DFT results

| compound | space group | theory | result | experiment |
|---|---|---|---|---|
| T2-Ta$_5$SiB$_2$ | - | r2SCAN | density 14.21 g/cm³; energy above competing phases -38 meV/atom; cohesive energy 7.84 eV/atom; states at Fermi level 0.30 per eV per atom | - |
| cubic Ba$_2$InSbO$_6$ | Fm$\bar{3}$m | r2SCAN | density 7.08 g/cm³; energy above competing phases -73 meV/atom; cohesive energy 5.02 eV/atom | Ba2InSbO6 (tetragonal): density = 7.33 g/cm³ |
| orthorhombic SrMg$_5$Si$_2$ | Immm | r2SCAN | density 2.40 g/cm³; energy above competing phases 36 meV/atom; cohesive energy 2.68 eV/atom; states at Fermi level 0.27 per eV per atom | - |
| trigonal CaMg$_5$As$_4$ | P$\bar{3}$m1 | r2SCAN | density 3.45 g/cm³; energy above competing phases 17 meV/atom; cohesive energy 3.16 eV/atom | - |
| monoclinic Ca$_2$LaAu$_3$ | P2$_1$/m | r2SCAN | density 8.61 g/cm³; energy above competing phases 16 meV/atom; cohesive energy 3.92 eV/atom; states at Fermi level 0.59 per eV per atom | - |
| tetragonal dihafnium silicide | I4/mcm | r2SCAN | density 11.50 g/cm³; energy above competing phases -75 meV/atom; cohesive energy 6.59 eV/atom; states at Fermi level 0.38 per eV per atom | density = 11.7 g/cm³ (C16, X-ray density) |
| monoclinic Zr$_5$VC$_3$ | C2/m | r2SCAN | density 6.18 g/cm³; energy above competing phases 172 meV/atom; cohesive energy 6.78 eV/atom; states at Fermi level 0.61 per eV per atom | - |
| La2O2Te | I4/mmm | r2SCAN | density 6.47 g/cm³; energy above competing phases -219 meV/atom; cohesive energy 6.46 eV/atom | - |
| tetragonal Rh$_2$MoO$_6$ | P4$_2$/mnm | r2SCAN | density 6.85 g/cm³; energy above competing phases -13 meV/atom; cohesive energy 5.16 eV/atom; states at Fermi level 0.27 per eV per atom | - |
| Zn2PN3 | Cmc21 | r2SCAN+rVV10 | density 5.44 g/cm³; energy above competing phases -207 meV/atom; cohesive energy 4.15 eV/atom | - |
| RbSO2F | P21/m | r2SCAN+rVV10 | density 3.05 g/cm³; energy above competing phases 58 meV/atom; cohesive energy 4.05 eV/atom | - |
| monoclinic PdSe$_2$O$_5$ | C2/c | r2SCAN+rVV10 | density 4.98 g/cm³; energy above competing phases -9 meV/atom; cohesive energy 3.74 eV/atom | - |